* YVO$_4$(110) with a Ni(111) overlayer: r2SCAN+rVV10 (remark: this method failed a lab check: a work of adhesion's change between two substrates) work of separation 1.11 J/m², work of adhesion (at most twice the metal's surface energy) 1.11 J/m², contact angle 123 degrees
* cubic SrMnO$_3$(111) with an orthorhombic Si$_2$N$_2$O(110) overlayer: r2SCAN+rVV10 work of separation 2.34 J/m², shortest distance across 1.61 Å, interface dipole 2.50 eV
* 2L-AsI$_3$: r2SCAN+rVV10 work of separation 0.207 J/m², shear stiffness 11.7 GPa/nm, gap between the layers' outermost nuclei 3.403 Å
* P-3m1 Nd2O2Se(0001) on P-3m1 Hf2N2S(0001): r2SCAN+rVV10 work of separation 1.66 J/m², shortest distance across 2.01 Å, interface dipole -1.74 eV
* P-3m1 TiS2(0001) on P63/mmc InSe(0001): r2SCAN+rVV10 work of separation 0.24 J/m², shortest distance across 3.43 Å, interface dipole 0.36 eV
* rock-salt NdS(100) with an AuCu3-type TmIn$_3$(100) overlayer: r2SCAN+rVV10 work of separation 1.16 J/m², shortest distance across 3.25 Å, contact potential 2.00 eV
* P63/mmc WSe2(0001) on P21/m ZrS3(001): r2SCAN+rVV10 work of separation 0.30 J/m², shortest distance across 3.49 Å, interface dipole -0.02 eV
* rhombohedral BiFeO$_3$(11$\bar{2}$0) with a cubic SiGe(110) overlayer: r2SCAN+rVV10 work of separation 2.54 J/m², shortest distance across 1.66 Å, interface dipole 0.42 eV
* orthorhombic Ag$_2$O$_3$(010) with a tetragonal BaO$_2$(001) overlayer: r2SCAN+rVV10 work of separation 0.87 J/m², shortest distance across 2.48 Å, interface dipole -1.71 eV
* orthorhombic PtO$_2$(110) with a hexagonal Ru(0001) overlayer: r2SCAN+rVV10 (remark: this method failed a lab check: work of separation) work of separation 3.27 J/m²
* rock-salt MgO(100) with a tetragonal Sr$_3$Ti$_2$O$_7$(001) overlayer: r2SCAN+rVV10 work of separation 0.57 J/m², shortest distance across 2.19 Å, interface dipole -0.99 eV
* I4/mmm TiAl3(001) on F-43m YNiBi(110): r2SCAN+rVV10 (remark: this method failed a lab check: work of separation) work of separation 2.33 J/m²
* cubic ZrO$_2$(110) with a fcc Ag(110) overlayer: r2SCAN+rVV10 (remark: this method failed a lab check: work of separation) work of separation 0.91 J/m²
* P213 RhSi(100) on Im-3m Cr(100): r2SCAN+rVV10 work of separation 2.66 J/m², shortest distance across 2.48 Å, contact potential 0.79 eV
* orthorhombic AuSn$_4$(010) with an orthorhombic SrSn(111) overlayer: r2SCAN+rVV10 work of separation 1.04 J/m², shortest distance across 2.74 Å, contact potential -0.89 eV
* monoclinic ScTaO$_4$(010) with a rock-salt InTe(100) overlayer: r2SCAN+rVV10 (remark: this method failed a lab check: work of separation) work of separation 0.41 J/m²
* tetragonal WO$_3$(001) with a cubic AlP(100) overlayer: r2SCAN+rVV10 work of separation 1.90 J/m², shortest distance across 1.87 Å, interface dipole 0.45 eV
* trirutile MgTa$_2$O$_6$(101) with an orthorhombic Fe$_3$C(010) overlayer: r2SCAN+rVV10 (remark: this method failed a lab check: work of separation) work of separation 1.53 J/m²
* tetragonal AlInP$_2$(112) [zincblende (110)] with a cubic CoSi$_2$(111) overlayer: r2SCAN+rVV10 (remark: this method failed a lab check: work of separation) work of separation 1.65 J/m²
* cubic ScAuSn(110) with a fcc Pd(110) overlayer: r2SCAN+rVV10 (remark: this method failed a lab check: work of separation) work of separation 3.87 J/m²
* orthorhombic Bi$_2$SiO$_5$(110) with a cubic SrO(100) overlayer: r2SCAN+rVV10 work of separation 0.91 J/m², shortest distance across 2.11 Å, interface dipole -0.51 eV
* Ta$_2$O$_5$(100) with a Re(0001) overlayer: r2SCAN+rVV10 (remark: this method failed a lab check: a work of adhesion's change between two substrates) work of separation 1.25 J/m², work of adhesion (at most twice the metal's surface energy) 1.25 J/m², contact angle 128 degrees
* cubic BP(110) with a tetragonal CdZnTe$_2$(100) [zincblende (110)] overlayer: r2SCAN+rVV10 work of separation 0.90 J/m², shortest distance across 2.34 Å, interface dipole -0.80 eV
* fluorite-type NiSi$_2$(110) with a bcc Nb(110) overlayer: r2SCAN+rVV10 work of separation 4.02 J/m², shortest distance across 2.52 Å, contact potential -0.03 eV
* Sr$_2$TiO$_4$(001) with a Cu(111) overlayer: r2SCAN+rVV10 (remark: this method failed a lab check: a work of adhesion's change between two substrates) work of separation 0.99 J/m², work of adhesion (at most twice the metal's surface energy) 0.99 J/m², contact angle 118 degrees
* Ta-terminated Ta$_2$N(0001) with a W(110) overlayer: r2SCAN+rVV10 work of separation 6.84 J/m², work of adhesion (at most twice the metal's surface energy) 6.84 J/m², contact angle 42 degrees, spacing 2.27 Å
* Si-terminated La$_2$SiO$_5$(010) with an In(101) overlayer: r2SCAN+rVV10 (remark: this method failed a lab check: a work of adhesion's change between two substrates) work of separation 0.50 J/m², work of adhesion (at most twice the metal's surface energy) 0.50 J/m², contact angle 91 degrees
* Ta-terminated Ta$_2$N(10$\bar{1}$1) with an Ir(001) overlayer: r2SCAN+rVV10 (remark: this method failed its lab check) work of separation 6.22 J/m², work of adhesion (at most twice the metal's surface energy) 6.22 J/m², contact angle 41 degrees
* CaFe2O4-type SrY$_2$O$_4$(100) with a rhombohedral KTbS$_2$(0001) overlayer: r2SCAN+rVV10 work of separation 0.97 J/m², shortest distance across 2.60 Å, interface dipole -1.66 eV
* trigonal Ti$_6$O(0001) with a tetragonal CoGa$_3$(111) overlayer: r2SCAN+rVV10 work of separation 3.73 J/m², shortest distance across 2.44 Å, contact potential 0.00 eV
* P-3m1 TiTe2(0001) on R3m RbIO3(11-20): r2SCAN+rVV10 (remark: this method failed a lab check: work of separation) work of separation 0.24 J/m²
* NiAl(110) on HfO2(101) (tetragonal zirconia structure): r2SCAN+rVV10 (remark: this method failed a lab check: a work of adhesion's change between two substrates) work of separation 1.01 J/m², work of adhesion (at most twice the metal's surface energy) 1.01 J/m², contact angle 120 degrees